[r2SCAN] orthorhombic Ti2AgN (titanium silver nitride) (Cmcm, orthorhombic): ħω_p = 2.67 eV, rms Fermi velocity ⟨v_F²⟩^(1/2) = 2.96 ×10⁵ m/s, product of resistivity and mean free path = 22.2 ×10⁻¹⁶ Ω m², min. plasma freq. = 1.85 eV, largest principal plasma frequency = 3.29 eV, product of bulk resistivity and mean free path (ρ0λ) along the optimal axis = 14.9 ×10⁻¹⁶ Ω m²
[r2SCAN] rhombohedral Sc8As3P3S (R-3m, rhombohedral): ħω_p = 2.38 eV, rms Fermi velocity ⟨v_F²⟩^(1/2) = 3.59 ×10⁵ m/s, product of resistivity and mean free path = 34.1 ×10⁻¹⁶ Ω m², min. plasma freq. = 2.24 eV, largest principal plasma frequency = 2.45 eV, product of bulk resistivity and mean free path (ρ0λ) along the optimal axis = 32.0 ×10⁻¹⁶ Ω m²
[r2SCAN] orthorhombic Sc7Au2Se2 (scandium gold selenide) (Imm2, orthorhombic): ħω_p = 2.27 eV, rms Fermi velocity ⟨v_F²⟩^(1/2) = 2.48 ×10⁵ m/s, product of resistivity and mean free path = 26.1 ×10⁻¹⁶ Ω m², min. plasma freq. = 1.00 eV, largest principal plasma frequency = 3.63 eV, product of bulk resistivity and mean free path (ρ0λ) along the optimal axis = 10.8 ×10⁻¹⁶ Ω m²
[r2SCAN] orthorhombic TaMnB3 (tantalum manganese boride) (Cmcm, orthorhombic): ħω_p = 3.91 eV, rms Fermi velocity ⟨v_F²⟩^(1/2) = 4.42 ×10⁵ m/s, product of resistivity and mean free path = 15.4 ×10⁻¹⁶ Ω m², min. plasma freq. = 2.91 eV, largest principal plasma frequency = 4.81 eV, product of bulk resistivity and mean free path (ρ0λ) along the optimal axis = 10.1 ×10⁻¹⁶ Ω m²
[r2SCAN] orthorhombic ErVB4 (erbium vanadium boride) (Pbam, orthorhombic): ħω_p = 1.86 eV, rms Fermi velocity ⟨v_F²⟩^(1/2) = 2.90 ×10⁵ m/s, product of resistivity and mean free path = 44.7 ×10⁻¹⁶ Ω m², min. plasma freq. = 1.44 eV, largest principal plasma frequency = 2.31 eV, product of bulk resistivity and mean free path (ρ0λ) along the optimal axis = 32.5 ×10⁻¹⁶ Ω m²
[r2SCAN] tetragonal Nb-Pt-Zn compound NbPt3Zn2 (P4/mmm, tetragonal): ħω_p = 5.83 eV, rms Fermi velocity ⟨v_F²⟩^(1/2) = 7.54 ×10⁵ m/s, product of resistivity and mean free path = 11.9 ×10⁻¹⁶ Ω m², min. plasma freq. = 5.78 eV, largest principal plasma frequency = 5.91 eV, product of bulk resistivity and mean free path (ρ0λ) along the optimal axis = 11.7 ×10⁻¹⁶ Ω m²
[r2SCAN] tetragonal Ba-Y-Ag compound BaY2Ag3 (P4/mmm, tetragonal): ħω_p = 4.27 eV, rms Fermi velocity ⟨v_F²⟩^(1/2) = 5.20 ×10⁵ m/s, product of resistivity and mean free path = 14.7 ×10⁻¹⁶ Ω m², min. plasma freq. = 2.68 eV, largest principal plasma frequency = 4.88 eV, product of bulk resistivity and mean free path (ρ0λ) along the optimal axis = 11.7 ×10⁻¹⁶ Ω m²
[r2SCAN+rVV10] HgAsP (P-1): ħω_p = 4.34 eV, rms Fermi velocity ⟨v_F²⟩^(1/2) = 7.52 ×10⁵ m/s, product of resistivity and mean free path = 21.7 ×10⁻¹⁶ Ω m², min. plasma freq. = 3.46 eV, largest principal plasma frequency = 5.17 eV, product of bulk resistivity and mean free path (ρ0λ) along the optimal axis = 16.3 ×10⁻¹⁶ Ω m²
[r2SCAN] tetragonal Mg-Pd-Al compound MgPd2Al (P4/mmm, tetragonal): ħω_p = 7.31 eV, rms Fermi velocity ⟨v_F²⟩^(1/2) = 9.26 ×10⁵ m/s, product of resistivity and mean free path = 8.91 ×10⁻¹⁶ Ω m², min. plasma freq. = 6.69 eV, largest principal plasma frequency = 7.61 eV, product of bulk resistivity and mean free path (ρ0λ) along the optimal axis = 8.51 ×10⁻¹⁶ Ω m²
[r2SCAN] monoclinic La-Rh-Zn compound La2RhZn (P2/m, monoclinic): ħω_p = 3.74 eV, rms Fermi velocity ⟨v_F²⟩^(1/2) = 4.59 ×10⁵ m/s, product of resistivity and mean free path = 17.0 ×10⁻¹⁶ Ω m², min. plasma freq. = 3.21 eV, largest principal plasma frequency = 4.08 eV, product of bulk resistivity and mean free path (ρ0λ) along the optimal axis = 14.5 ×10⁻¹⁶ Ω m²
[r2SCAN] Mg3Au4Al2 (C2/m): ħω_p = 7.03 eV, rms Fermi velocity ⟨v_F²⟩^(1/2) = 11.3 ×10⁵ m/s, product of resistivity and mean free path = 11.6 ×10⁻¹⁶ Ω m², min. plasma freq. = 7.01 eV, largest principal plasma frequency = 7.07 eV, product of bulk resistivity and mean free path (ρ0λ) along the optimal axis = 11.3 ×10⁻¹⁶ Ω m²
[r2SCAN] orthorhombic Ca-Ni-Pd compound Ca2NiPd2 (Immm, orthorhombic): ħω_p = 3.30 eV, rms Fermi velocity ⟨v_F²⟩^(1/2) = 4.87 ×10⁵ m/s, product of resistivity and mean free path = 23.4 ×10⁻¹⁶ Ω m², min. plasma freq. = 2.84 eV, largest principal plasma frequency = 3.57 eV, product of bulk resistivity and mean free path (ρ0λ) along the optimal axis = 19.5 ×10⁻¹⁶ Ω m²
[r2SCAN] tetragonal Ti-V-Ir compound Ti2V2Ir (I4/mmm, tetragonal): ħω_p = 3.23 eV, rms Fermi velocity ⟨v_F²⟩^(1/2) = 2.75 ×10⁵ m/s, product of resistivity and mean free path = 14.3 ×10⁻¹⁶ Ω m², min. plasma freq. = 2.07 eV, largest principal plasma frequency = 3.67 eV, product of bulk resistivity and mean free path (ρ0λ) along the optimal axis = 11.1 ×10⁻¹⁶ Ω m²
[r2SCAN] Sc4CO2N (I4/mmm): ħω_p = 4.26 eV, rms Fermi velocity ⟨v_F²⟩^(1/2) = 6.62 ×10⁵ m/s, product of resistivity and mean free path = 18.0 ×10⁻¹⁶ Ω m², min. plasma freq. = 4.20 eV, largest principal plasma frequency = 4.28 eV, product of bulk resistivity and mean free path (ρ0λ) along the optimal axis = 17.2 ×10⁻¹⁶ Ω m²
[r2SCAN] rhombohedral Zr-Ta-Co compound Zr3TaCo8 (R3m, rhombohedral): ħω_p = 2.54 eV, rms Fermi velocity ⟨v_F²⟩^(1/2) = 2.15 ×10⁵ m/s, product of resistivity and mean free path = 17.8 ×10⁻¹⁶ Ω m², min. plasma freq. = 2.24 eV, largest principal plasma frequency = 2.68 eV, product of bulk resistivity and mean free path (ρ0λ) along the optimal axis = 16.1 ×10⁻¹⁶ Ω m²
[r2SCAN+U] LaCu3Ni4O12 (Im-3): ħω_p = 2.45 eV, rms Fermi velocity ⟨v_F²⟩^(1/2) = 3.52 ×10⁵ m/s, product of resistivity and mean free path = 32.3 ×10⁻¹⁶ Ω m², degree of spin polarization of the current = 100 %
[r2SCAN] orthorhombic Ag-Au-Ga compound Ag4AuGa (Amm2, orthorhombic): ħω_p = 6.59 eV, rms Fermi velocity ⟨v_F²⟩^(1/2) = 10.7 ×10⁵ m/s, product of resistivity and mean free path = 12.7 ×10⁻¹⁶ Ω m², min. plasma freq. = 5.76 eV, largest principal plasma frequency = 7.22 eV, product of bulk resistivity and mean free path (ρ0λ) along the optimal axis = 11.3 ×10⁻¹⁶ Ω m²
[r2SCAN] hexagonal Zr-Cd-Pb compound Zr5CdPb3 (P6_3/mcm, hexagonal): ħω_p = 2.61 eV, rms Fermi velocity ⟨v_F²⟩^(1/2) = 3.06 ×10⁵ m/s, product of resistivity and mean free path = 23.5 ×10⁻¹⁶ Ω m², min. plasma freq. = 1.72 eV, largest principal plasma frequency = 3.81 eV, product of bulk resistivity and mean free path (ρ0λ) along the optimal axis = 11.8 ×10⁻¹⁶ Ω m²
[r2SCAN] rhombohedral Ba6Os2ON6 (R-3, rhombohedral): ħω_p = 0.61 eV, rms Fermi velocity ⟨v_F²⟩^(1/2) = 1.13 ×10⁵ m/s, product of resistivity and mean free path = 162 ×10⁻¹⁶ Ω m², min. plasma freq. = 0.56 eV, largest principal plasma frequency = 0.70 eV, product of bulk resistivity and mean free path (ρ0λ) along the optimal axis = 124 ×10⁻¹⁶ Ω m²
[r2SCAN] Y4MgAuZn2 (R-3m): ħω_p = 3.31 eV, rms Fermi velocity ⟨v_F²⟩^(1/2) = 3.90 ×10⁵ m/s, product of resistivity and mean free path = 18.7 ×10⁻¹⁶ Ω m², min. plasma freq. = 3.29 eV, largest principal plasma frequency = 3.34 eV, product of bulk resistivity and mean free path (ρ0λ) along the optimal axis = 18.3 ×10⁻¹⁶ Ω m²
[r2SCAN] rhombohedral Sr-Mg-Al compound SrMg16Al12 (R3m, rhombohedral): ħω_p = 3.83 eV, rms Fermi velocity ⟨v_F²⟩^(1/2) = 6.21 ×10⁵ m/s, product of resistivity and mean free path = 22.9 ×10⁻¹⁶ Ω m², min. plasma freq. = 3.76 eV, largest principal plasma frequency = 3.96 eV, product of bulk resistivity and mean free path (ρ0λ) along the optimal axis = 22.1 ×10⁻¹⁶ Ω m²
[r2SCAN] orthorhombic Sr-Au-In compound Sr11Au4In9 (Cmmm, orthorhombic): ħω_p = 3.11 eV, rms Fermi velocity ⟨v_F²⟩^(1/2) = 5.35 ×10⁵ m/s, product of resistivity and mean free path = 30.2 ×10⁻¹⁶ Ω m², min. plasma freq. = 1.71 eV, largest principal plasma frequency = 4.57 eV, product of bulk resistivity and mean free path (ρ0λ) along the optimal axis = 15.6 ×10⁻¹⁶ Ω m²
[r2SCAN] rhombohedral Mg-Ir-Ga compound MgIr4Ga3 (R-3m, rhombohedral): ħω_p = 5.35 eV, rms Fermi velocity ⟨v_F²⟩^(1/2) = 10.3 ×10⁵ m/s, product of resistivity and mean free path = 18.3 ×10⁻¹⁶ Ω m², min. plasma freq. = 4.91 eV, largest principal plasma frequency = 5.55 eV, product of bulk resistivity and mean free path (ρ0λ) along the optimal axis = 17.1 ×10⁻¹⁶ Ω m²
[r2SCAN] monoclinic Fe-Co-Pt compound Fe2CoPt8 (C2/m, monoclinic): ħω_p = 3.79 eV, rms Fermi velocity ⟨v_F²⟩^(1/2) = 3.38 ×10⁵ m/s, product of resistivity and mean free path = 14.3 ×10⁻¹⁶ Ω m², min. plasma freq. = 3.54 eV, largest principal plasma frequency = 3.98 eV, product of bulk resistivity and mean free path (ρ0λ) along the optimal axis = 12.6 ×10⁻¹⁶ Ω m²
[r2SCAN] Fe3Se8 (R-3): ħω_p = 1.92 eV, rms Fermi velocity ⟨v_F²⟩^(1/2) = 2.93 ×10⁵ m/s, product of resistivity and mean free path = 42.4 ×10⁻¹⁶ Ω m², min. plasma freq. = 1.90 eV, largest principal plasma frequency = 1.94 eV, product of bulk resistivity and mean free path (ρ0λ) along the optimal axis = 41.4 ×10⁻¹⁶ Ω m²
[r2SCAN] orthorhombic V-Mo-Ru compound V3MoRu2 (Cmmm, orthorhombic): ħω_p = 3.77 eV, rms Fermi velocity ⟨v_F²⟩^(1/2) = 3.03 ×10⁵ m/s, product of resistivity and mean free path = 11.9 ×10⁻¹⁶ Ω m², min. plasma freq. = 3.64 eV, largest principal plasma frequency = 3.89 eV, product of bulk resistivity and mean free path (ρ0λ) along the optimal axis = 11.4 ×10⁻¹⁶ Ω m²
[r2SCAN] monoclinic Pt-Cu-Zn compound Pt2CuZn6 (C2/m, monoclinic): ħω_p = 6.36 eV, rms Fermi velocity ⟨v_F²⟩^(1/2) = 9.02 ×10⁵ m/s, product of resistivity and mean free path = 11.6 ×10⁻¹⁶ Ω m², min. plasma freq. = 5.90 eV, largest principal plasma frequency = 6.95 eV, product of bulk resistivity and mean free path (ρ0λ) along the optimal axis = 9.88 ×10⁻¹⁶ Ω m²
[r2SCAN] orthorhombic TaVGe (tantalum vanadium germanide) (Pnma, orthorhombic): ħω_p = 2.89 eV, rms Fermi velocity ⟨v_F²⟩^(1/2) = 3.60 ×10⁵ m/s, product of resistivity and mean free path = 22.7 ×10⁻¹⁶ Ω m², min. plasma freq. = 2.42 eV, largest principal plasma frequency = 3.12 eV, product of bulk resistivity and mean free path (ρ0λ) along the optimal axis = 20.1 ×10⁻¹⁶ Ω m²
[r2SCAN] V6Mn5Ni (Immm): ħω_p = 4.22 eV, rms Fermi velocity ⟨v_F²⟩^(1/2) = 3.79 ×10⁵ m/s, product of resistivity and mean free path = 11.8 ×10⁻¹⁶ Ω m², min. plasma freq. = 4.16 eV, largest principal plasma frequency = 4.26 eV, product of bulk resistivity and mean free path (ρ0λ) along the optimal axis = 10.8 ×10⁻¹⁶ Ω m²
[r2SCAN] orthorhombic Ca2Co5B4 (calcium cobalt boride) (Fmmm, orthorhombic): ħω_p = 2.94 eV, rms Fermi velocity ⟨v_F²⟩^(1/2) = 2.62 ×10⁵ m/s, product of resistivity and mean free path = 16.9 ×10⁻¹⁶ Ω m², min. plasma freq. = 2.63 eV, largest principal plasma frequency = 3.10 eV, product of bulk resistivity and mean free path (ρ0λ) along the optimal axis = 15.5 ×10⁻¹⁶ Ω m²
[r2SCAN] orthorhombic Ru-Ga-Al compound Ru5GaAl6 (Immm, orthorhombic): ħω_p = 3.43 eV, rms Fermi velocity ⟨v_F²⟩^(1/2) = 6.35 ×10⁵ m/s, product of resistivity and mean free path = 28.4 ×10⁻¹⁶ Ω m², min. plasma freq. = 2.61 eV, largest principal plasma frequency = 4.58 eV, product of bulk resistivity and mean free path (ρ0λ) along the optimal axis = 17.6 ×10⁻¹⁶ Ω m²
[r2SCAN] In2Ta2NbSe6 (R32): ħω_p = 1.97 eV, rms Fermi velocity ⟨v_F²⟩^(1/2) = 3.49 ×10⁵ m/s, product of resistivity and mean free path = 45.5 ×10⁻¹⁶ Ω m², min. plasma freq. = 0.55 eV, largest principal plasma frequency = 2.38 eV, product of bulk resistivity and mean free path (ρ0λ) along the optimal axis = 31.3 ×10⁻¹⁶ Ω m²